Computed values

tetragonal CrV₄ (#87) by DFT (PBEsol) → ρ 6.775 g/cm^3, average distance from each atom to its closest neighbor 2.494 Å, cell length a 6.563 Å, unit cell dimension c 2.910 Å, ⟨d⟩ from the V site to its 14 NNs 2.706 Å
Mg3NbN3 (Cmcm) by DFT (PBEsol) → ρ 3.807 g/cm^3, average distance from each atom to its closest neighbor 2.025 Å, cell length a 7.835 Å, lattice constant b 10.41 Å, unit cell dimension c 4.446 Å, average nearest-neighbor distance around Nb (CN = 3) 1.927 Å
orthorhombic Sn₂RuCo₃Mn₂ (#69) by DFT (r2SCAN) → ρ 9.331 g/cm^3, average distance from each atom to its closest neighbor 2.622 Å, cell length a 6.300 Å, lattice constant b 8.386 Å, unit cell dimension c 8.424 Å, average nearest-neighbor distance around Co (CN = 14) 2.800 Å
rhombohedral HgBeS₂ (#160) by DFT (r2SCAN) → ρ 5.787 g/cm^3, average distance from each atom to its closest neighbor 2.201 Å, cell length a 3.750 Å, unit cell dimension c 19.34 Å, ⟨d⟩ from the Be site to its 5 NNs 2.511 Å
monoclinic Ca₂O₂BrCl (#12) by r²SCAN+D3(BJ) → ρ 3.089 g/cm^3, average distance from each atom to its closest neighbor 2.214 Å, cell length a 18.42 Å, lattice constant b 4.401 Å, unit cell dimension c 6.228 Å, angle β between the conventional lattice vectors a and c 104.3 degrees
HgGa4P4Te (R3m) by DFT (r2SCAN) → ρ 5.367 g/cm^3, average distance from each atom to its closest neighbor 2.406 Å, cell length a 3.944 Å, unit cell dimension c 50.36 Å, ⟨d⟩ from the P site to its 4 NNs 2.394 Å
monoclinic AuNaF₂ (#11) by DFT (PBEsol) → ρ 7.742 g/cm^3, average distance from each atom to its closest neighbor 2.232 Å, cell length a 4.451 Å, lattice constant b 3.202 Å, unit cell dimension c 8.041 Å, angle β between the conventional lattice vectors a and c 105.0 degrees
rhombohedral Co₃Mn (#166) by DFT (r2SCAN) → ρ 8.209 g/cm^3, average distance from each atom to its closest neighbor 2.490 Å, cell length a 2.590 Å, unit cell dimension c 24.20 Å, ⟨d⟩ from the Mn site to its 12 NNs 2.572 Å